Computed values

Crystal	Symmetry	Case	Theory	Result
YSi2 (yttrium disilicide)	P6/mmm	gallium atom occupying a silicon lattice site, 1/16 substitution	DFT (PBEsol)	length of lattice vector a 4.088 Å; lattice constant c 3.883 Å; mean dopant–neighbour distance over the 3 closest atoms 2.413 Å; volumetric strain based on volume per atom 0.526 %
Sc3InN4	R-3m	-	DFT (PBE)	calculated band-gap energy 0.7 eV
InBi (indium bismuthide)	P4/nmm	(001) surface plane, d_slab = 9.7 Å	PET-OMAD-S (machine-learned potential)	surface formation energy 0.2 J m⁻²
Sc4Al3GaO12	R3	-	DFT (PBEsol)	atomic volume 10 Å³/atom